| Compound | Space group | Functional | Thermal expansion coefficient along the c axis at room temperature from a machine-learned potential [×10⁻⁶ K⁻¹] |
|---|---|---|---|
| Hf3ZrN4 | Pm-3m | a learned potential, quasi-harmonic to first order, on a structure that the potential relaxed and DFT didn't | 6.1 |
| calcite-type AlBO3 | R-3c | a learned potential, quasi-harmonic to first order, on a structure that the potential relaxed and DFT didn't | 8.9 |
| MgZnTi2O6 | R3 | a learned potential, quasi-harmonic to first order, on a structure that the potential relaxed and DFT didn't | 11.1 |